DFT results

Compound & Symmetry & System & Theory & Result \\
\hline
ZnGaPS & R3m & at 600 K & r²SCAN & κ$_{ph}$ ∥ a 13 W/mK; lattice thermal conductivity κ$_l$ in the b direction 13 W/mK; κ$_{ph}$ ∥ c 14 W/mK \\
neodymium mercury oxide Nd$_2$HgO$_4$ & C2/m & 600 K & r²SCAN & lattice component of thermal conductivity (κ$_l$) 2.9 W/mK; lattice thermal conductivity without isotope scattering 2.9 W/mK; lattice thermal conductivity including grain-boundary scattering (100 nm grains) 2.1 W/mK; thermal diffusivity of the lattice 1.2 mm²/s; C$_V$/V 2.36 MJ/(m³ K); anharmonic phonon line width in % of frequency (heat-capacity-weighted average) 4.9 \\
LaPS & Pnma & 300 K & r²SCAN & lattice component of thermal conductivity (κ$_l$) 5.1 W/mK; lattice thermal conductivity without isotope scattering 5.2 W/mK; lattice thermal conductivity including grain-boundary scattering (100 nm grains) 3.4 W/mK; thermal diffusivity of the lattice 3.2 mm²/s; C$_V$/V 1.62 MJ/(m³ K); anharmonic phonon line width in % of frequency (heat-capacity-weighted average) 1.0 \\
CaGe2O5 & Pbam & at 300 K & r²SCAN & κ$_{ph}$ ∥ a 7.7 W/mK; lattice thermal conductivity κ$_l$ in the b direction 12 W/mK; κ$_{ph}$ ∥ c 12 W/mK \\
CaNi$_3$P$_4$O$_{14}$ & P2$_1$/c & 300 K & r2SCAN+U & lattice component of thermal conductivity (κ$_l$) 3.3 W/mK; lattice thermal conductivity without isotope scattering 3.3 W/mK; lattice thermal conductivity including grain-boundary scattering (100 nm grains) 2.6 W/mK; thermal diffusivity of the lattice 1.3 mm²/s; C$_V$/V 2.47 MJ/(m³ K); anharmonic phonon line width in % of frequency (heat-capacity-weighted average) 1.9 \\
MgZnGeO4 & P4122 & at 300 K & r²SCAN & κ$_{ph}$ ∥ a 17 W/mK; lattice thermal conductivity κ$_l$ in the b direction 17 W/mK; κ$_{ph}$ ∥ c 18 W/mK \\
spinel Al$_2$ZnSe$_4$ & - & 300 K & r²SCAN & lattice component of thermal conductivity (κ$_l$) 8.2 W/mK; lattice thermal conductivity without isotope scattering 8.3 W/mK; lattice thermal conductivity including grain-boundary scattering (100 nm grains) 4.4 W/mK; thermal diffusivity of the lattice 4.5 mm²/s; C$_V$/V 1.81 MJ/(m³ K); anharmonic phonon line width in % of frequency (heat-capacity-weighted average) 1.9 \\
magnesium oxide MgO & Ibam & 600 K & r²SCAN & lattice component of thermal conductivity (κ$_l$) 18 W/mK; lattice thermal conductivity without isotope scattering 18 W/mK; lattice thermal conductivity including grain-boundary scattering (100 nm grains) 12 W/mK; thermal diffusivity of the lattice 5.3 mm²/s; C$_V$/V 3.37 MJ/(m³ K); anharmonic phonon line width in % of frequency (heat-capacity-weighted average) 1.9 \\
Ca3MoN4 & Pmn21 & at 300 K & r²SCAN & κ$_{ph}$ ∥ a 9.8 W/mK; lattice thermal conductivity κ$_l$ in the b direction 7.1 W/mK; κ$_{ph}$ ∥ c 14 W/mK \\
BaCu2O3 & Cmmm & at 600 K & r²SCAN & κ$_{ph}$ ∥ a 4.3 W/mK; lattice thermal conductivity κ$_l$ in the b direction 3.6 W/mK; κ$_{ph}$ ∥ c 1.7 W/mK \\
indium sulfide In$_4$S$_3$ & Pnnm & 300 K & r2SCAN+rVV10 & lattice component of thermal conductivity (κ$_l$) 0.84 W/mK; lattice thermal conductivity without isotope scattering 0.84 W/mK; lattice thermal conductivity including grain-boundary scattering (100 nm grains) 0.65 W/mK; thermal diffusivity of the lattice 0.54 mm²/s; C$_V$/V 1.55 MJ/(m³ K); anharmonic phonon line width in % of frequency (heat-capacity-weighted average) 4.4 \\
Nb$_3$O$_7$F & Cm & 300 K & r²SCAN & lattice component of thermal conductivity (κ$_l$) 7.4 W/mK; lattice thermal conductivity without isotope scattering 7.4 W/mK; lattice thermal conductivity including grain-boundary scattering (100 nm grains) 5.6 W/mK; thermal diffusivity of the lattice 2.9 mm²/s; C$_V$/V 2.53 MJ/(m³ K); anharmonic phonon line width in % of frequency (heat-capacity-weighted average) 2.7 \\
YAP (AlYO$_3$) & - & 600 K & r²SCAN & κ$_{ph}$ ∥ a 5.0 W/mK; lattice thermal conductivity κ$_l$ in the b direction 6.0 W/mK; κ$_{ph}$ ∥ c 5.8 W/mK \\
orthorhombic SiS$_2$ & Ibam & 300 K & r2SCAN+rVV10 & lattice component of thermal conductivity (κ$_l$) 13 W/mK; lattice thermal conductivity without isotope scattering 13 W/mK; lattice thermal conductivity including grain-boundary scattering (100 nm grains) 9.4 W/mK; thermal diffusivity of the lattice 9.2 mm²/s; C$_V$/V 1.38 MJ/(m³ K); anharmonic phonon line width in % of frequency (heat-capacity-weighted average) 1.8 \\
Ca6MnO8 & Fm-3m & at 300 K & r2SCAN+U & lattice component of thermal conductivity (κ$_l$) 9.7 W/mK; lattice thermal conductivity without isotope scattering 9.8 W/mK; lattice thermal conductivity including grain-boundary scattering (100 nm grains) 6.1 W/mK; thermal diffusivity of the lattice 4.0 mm²/s; C$_V$/V 2.44 MJ/(m³ K); anharmonic phonon line width in % of frequency (heat-capacity-weighted average) 1.5 \\
calcium phosphide Ca$_3$P$_2$ & C2/m & 600 K & r2SCAN+rVV10 & lattice component of thermal conductivity (κ$_l$) 1.5 W/mK; lattice thermal conductivity without isotope scattering 1.5 W/mK; lattice thermal conductivity including grain-boundary scattering (100 nm grains) 1.3 W/mK; thermal diffusivity of the lattice 0.98 mm²/s; C$_V$/V 1.51 MJ/(m³ K); anharmonic phonon line width in % of frequency (heat-capacity-weighted average) 6.3 \\
SrCo$_3$P$_4$O$_{14}$ & P2$_1$/c & 300 K & r2SCAN+U & κ$_{ph}$ ∥ a 2.9 W/mK; lattice thermal conductivity κ$_l$ in the b direction 2.7 W/mK; κ$_{ph}$ ∥ c 3.1 W/mK \\
yttrium manganese aluminum sulfide YMnAlS$_4$ & Imma & 300 K & r²SCAN & lattice component of thermal conductivity (κ$_l$) 3.8 W/mK; lattice thermal conductivity without isotope scattering 3.8 W/mK; lattice thermal conductivity including grain-boundary scattering (100 nm grains) 2.2 W/mK; thermal diffusivity of the lattice 2.1 mm²/s; C$_V$/V 1.75 MJ/(m³ K); anharmonic phonon line width in % of frequency (heat-capacity-weighted average) 3.0 \\
CdCl2-type NiI$_2$ & - & 600 K & r2SCAN+U+rVV10 & κ$_{ph}$ ∥ a 2.9 W/mK; lattice thermal conductivity κ$_l$ in the b direction 2.9 W/mK; κ$_{ph}$ ∥ c 0.38 W/mK \\
magnesium indium chromium oxide MgInCrO$_4$ & P4$_1$22 & 600 K & r2SCAN+U & κ$_{ph}$ ∥ a 11 W/mK; lattice thermal conductivity κ$_l$ in the b direction 11 W/mK; κ$_{ph}$ ∥ c 12 W/mK \\
sodium silver oxide NaAg$_3$O$_2$ & Ibam & 300 K & r²SCAN & lattice component of thermal conductivity (κ$_l$) 2.3 W/mK; lattice thermal conductivity without isotope scattering 2.3 W/mK; lattice thermal conductivity including grain-boundary scattering (100 nm grains) 1.9 W/mK; thermal diffusivity of the lattice 0.99 mm²/s; C$_V$/V 2.30 MJ/(m³ K); anharmonic phonon line width in % of frequency (heat-capacity-weighted average) 2.7 \\
YHSe & P$\bar{6}$m2 & 600 K & r²SCAN & κ$_{ph}$ ∥ a 11 W/mK; lattice thermal conductivity κ$_l$ in the b direction 11 W/mK; κ$_{ph}$ ∥ c 13 W/mK \\
rubidium thulium sulfide RbTmS$_2$ & R$\bar{3}$m & 600 K & r2SCAN+rVV10 & lattice component of thermal conductivity (κ$_l$) 2.3 W/mK; lattice thermal conductivity without isotope scattering 2.3 W/mK; lattice thermal conductivity including grain-boundary scattering (100 nm grains) 1.9 W/mK; thermal diffusivity of the lattice 1.4 mm²/s; C$_V$/V 1.57 MJ/(m³ K); anharmonic phonon line width in % of frequency (heat-capacity-weighted average) 3.5 \\
barium bismuth oxide BaBi$_2$O$_6$ & P$\bar{3}$1m & 600 K & r²SCAN & κ$_{ph}$ ∥ a 2.5 W/mK; lattice thermal conductivity κ$_l$ in the b direction 2.5 W/mK; κ$_{ph}$ ∥ c 1.3 W/mK \\
ordered ZnSn$_{0.5}$Ge$_{0.5}$As$_2$ & I$\bar{4}$ & 300 K & r²SCAN & κ$_{ph}$ ∥ a 16 W/mK; lattice thermal conductivity κ$_l$ in the b direction 16 W/mK; κ$_{ph}$ ∥ c 16 W/mK \\
perovskite VHoO$_3$ & - & 600 K & r2SCAN+U & κ$_{ph}$ ∥ a 3.6 W/mK; lattice thermal conductivity κ$_l$ in the b direction 3.2 W/mK; κ$_{ph}$ ∥ c 3.2 W/mK \\
strontium manganese titanium oxide Sr$_3$MnTi$_2$O$_9$ & P$\bar{3}$m1 & 300 K & r2SCAN+U & κ$_{ph}$ ∥ a 7.8 W/mK; lattice thermal conductivity κ$_l$ in the b direction 7.8 W/mK; κ$_{ph}$ ∥ c 7.5 W/mK \\
Ca5Sn2P6 & Pbam & at 300 K & r²SCAN & κ$_{ph}$ ∥ a 1.8 W/mK; lattice thermal conductivity κ$_l$ in the b direction 1.6 W/mK; κ$_{ph}$ ∥ c 3.2 W/mK \\
barium phosphide BaP & P$\bar{6}$2m & 300 K & r2SCAN+rVV10 & lattice component of thermal conductivity (κ$_l$) 2.5 W/mK; lattice thermal conductivity without isotope scattering 2.5 W/mK; lattice thermal conductivity including grain-boundary scattering (100 nm grains) 1.7 W/mK; thermal diffusivity of the lattice 2.1 mm²/s; C$_V$/V 1.19 MJ/(m³ K); anharmonic phonon line width in % of frequency (heat-capacity-weighted average) 3.7 \\
potassium cobalt oxide KCoO$_2$ & P4/nmm & 300 K & r2SCAN+U & κ$_{ph}$ ∥ a 10 W/mK; lattice thermal conductivity κ$_l$ in the b direction 10 W/mK; κ$_{ph}$ ∥ c 5.5 W/mK \\
calcium manganese nitride Ca$_6$MnN$_5$ & P6$_3$/mcm & 300 K & r²SCAN & lattice component of thermal conductivity (κ$_l$) 5.1 W/mK; lattice thermal conductivity without isotope scattering 5.2 W/mK; lattice thermal conductivity including grain-boundary scattering (100 nm grains) 3.6 W/mK; thermal diffusivity of the lattice 2.5 mm²/s; C$_V$/V 2.03 MJ/(m³ K); anharmonic phonon line width in % of frequency (heat-capacity-weighted average) 2.1 \\
K2NaAlAs2 & Ibam & at 300 K & r2SCAN+rVV10 & κ$_{ph}$ ∥ a 2.3 W/mK; lattice thermal conductivity κ$_l$ in the b direction 1.4 W/mK; κ$_{ph}$ ∥ c 3.5 W/mK \\